compound & space group & case & theory & remark & result & expt. \\
\hline
TaVSe5 & Pm, monoclinic & - & GGA-PBEsol & - & density 6.331 g/cm³; mean distance to the nearest neighbour 2.414 Å; lattice constant a 4.919 Å; lattice constant b 4.318 Å; lattice constant c 7.740 Å; β of the conventional cell 91.23 ° & - \\
MgCr4S6 & R-3, rhombohedral & - & GGA-PBEsol & - & calculated band gap 0.0 eV & - \\
cubic perovskite strontium zirconate & - & biaxial ε∥ = +2%, (111) plane & TPSS & - & mean electron effective mass 0.50 m_e & - \\
WVS3Se & P3m1, trigonal & - & r²SCAN & - & density of states within about 0.2 eV of the Fermi level 0.096 states/eV per atom; spin polarisation near the Fermi level -51.31 %; largest spin moment on one atom 0.986 μB & - \\
tetragonal BaTiO3 & P4mm & - & GGA-PBEsol & - & lattice constant a 3.963 Å; lattice constant c 4.061 Å; density 6.073 g/cm³; mean distance to the nearest neighbour 2.086 Å; shortest distance from Ti to its first shell of neighbours 1.838 Å; longest distance from Ti to its first shell of neighbours 2.223 Å & a = 3.995, c = 4.034 Å (tetragonal, 298 K), density 6.02 g/cm³ (tetragonal, calculated from crystal structure) \\
Mg2CdZnO4 & P4/mmm, tetragonal & under biaxial strain of +3% in the (001) plane, other dimensions fixed & HSE & - & calculated band gap 1.5 eV & - \\
PtTiN2 & R-3m, rhombohedral & under 15 GPa & GGA-PBEsol & - & volume 10 Å³/atom & - \\
Nb5C6 & P6_3/mcm, hexagonal & - & optB88-vdW & - & density of states within about 0.4 eV of the Fermi level 0.327 states/eV per atom & - \\
ReFePdNi5 & P4/mmm, tetragonal & - & MACE-MPA-0 (machine-learned potential) & - & lowest optical phonon at the zone centre (negative if imaginary) 108.5 cm⁻¹ & - \\
InAlSb2 & P3m1, trigonal & under biaxial strain of +1% in the (0001) plane, other dimensions fixed & GGA-PBEsol & - & mean distance to the nearest neighbour 2.726 Å; shortest distance from Sb to its first shell of neighbours 2.686 Å; longest distance from Sb to its first shell of neighbours 2.836 Å & - \\
strontium lanthanum gallate (SrLaGaO4) & I4mm, tetragonal & - & DFT-LDA & - & mean electron effective mass 0.66 m_e & - \\
ZnAuAlO4 & R3m, rhombohedral & - & PBE+D3 & - & density of states within about 0.2 eV of the Fermi level 0.302 states/eV per atom & - \\
InGaS2 & - & sheet, +3% uniaxial strain in its plane, at right angles to a shortest lattice vector, other dimensions held & PBE0@PBE & doubtful & ionization energy 7.0 eV & - \\
alpha-potassium bifluoride & I4/mcm, tetragonal & uniaxial strain ∥ [110]: +1.5% & GW (G0W0 from PBE) & - & calculated band gap 11.2 eV & - \\
Zn7S4Se3 & R3m, rhombohedral & biaxial ε∥ = +2.4%, (0001) plane & optB88-vdW & - & volume 23 Å³/atom & - \\
monoclinic lithium zirconate & - & - & GGA-PBE & - & mean electron effective mass 0.77 m_e & - \\